Simulation summary

When CaNiAsH2 in No. 194 is calculated with r2SCAN, the colour CIELAB (L*) is 69, the colour CIELAB (a*) is -2, the colour CIELAB (b*) is -6 and the colour CIELAB (C*) is 7. We ran r2SCAN on the 119Sn Mössbauer spectrum of SnP4O11 in P-1 and found that its mean isomer shift against CaSnO3 or SnO2 is 3.91 mm/s. When Ruddlesden–Popper NaLaTiO4 is calculated with r2SCAN shifted to the HSE06 gap, the refractive index at 589 nm (across c) is 2.03 and the refractive index at 589 nm (along c) is 2.08. We ran HSE06 on LaCu3Mn4O12 in Im-3 and found that its theoretical band gap is 0.0 eV. When NaLiCeS3 in No. 11 is calculated with r2SCAN, the mean Bader basin volume (Na) is 9.2 Å³, the mean Bader basin volume (Li) is 4.0 Å³, the mean Bader basin volume (Ce) is 18.5 Å³ and the mean Bader basin volume (S) is 33.4 Å³. We ran r2SCAN on Sc6NiPd5 in No. 71 and found that its elastic constant (C11) is 177 GPa, its elastic constant (C12) is 95.0 GPa, its elastic constant (C13) is 88.1 GPa, its elastic constant (C22) is 170 GPa, its elastic constant (C23) is 95.3 GPa and its elastic constant (C33) is 176 GPa. We ran r2SCAN on Sr2TiPd3As4 in P-4m2 and found that its field gradient Vzz (Sr) is 0.76 ×10²¹ V/m², its field gradient's asymmetry (Sr) is 0.01, its quadrupole coupling size (Sr) is 5.59 MHz, its highest NQR line (Sr) is 0.932 MHz, its field gradient Vzz (Ti) is 1.91 ×10²¹ V/m² and its field gradient's asymmetry (Ti) is 0.00. We ran r2SCAN+rVV10 on La4CTe2S in No. 10 and found that its shear modulus is 40.7 GPa, its Young's modulus is 103 GPa, its Poisson ratio is 0.27, its density is 6.30 g/cm³, its hydrostatic bulk modulus is 72.9 GPa and its universal anisotropy index is 1.1. When Ti8CrGa2 in No. 71 is calculated with r2SCAN, the electrons per atom (filled shells, Ga 4p) is 2.8 and the band centre from the Fermi level (filled shells, Ga 4p) is -2.43 eV. When La2YMgCo in P4/mmm is calculated with r2SCAN, the interband ε2 (0.5 eV) is 74, the interband ε2 (0.75 eV) is 66, the interband ε2 (1 eV) is 35, the interband ε2 (1.25 eV) is 23, the interband ε2 (1.5 eV) is 19 and the interband ε2 (2 eV) is 14. When BaPt5Ga3 in No. 63 is calculated with r2SCAN, the nearest neighbours (Pt–Ga) is 2.41 Å and the nearest neighbours (Ba–Ga) is 3.44 Å. We ran r2SCAN+rVV10 on KGa2PaBr8 in No. 10 and found that its quadrupole coupling size (Ga) is 24.7 MHz and its highest NQR line (Ga) is 13.2 MHz. We ran r2SCAN on Sc8P3NS4 in No. 166 and found that its nearest neighbours (Sc–N) is 2.38 Å, its nearest neighbours (Sc–P) is 2.56 Å and its nearest neighbours (Sc–S) is 2.62 Å. We ran r2SCAN on LiTaO3 in P213 and found that its quadrupole coupling size (Ta) is 1691 MHz, its highest NQR line (Ta) is 362 MHz, its field gradient Vzz (O) is -3.07 ×10²¹ V/m², its field gradient's asymmetry (O) is 0.77, its quadrupole coupling size (O) is 1.90 MHz and its highest NQR line (O) is 0.522 MHz. We ran r2SCAN on Sr5LaIn6 in Cmmm and found that its volume is 33 Å³ per atom. When clinopyroxene CaFeGe2O6 is calculated with r2SCAN+U, the volume is 12 Å³ per atom.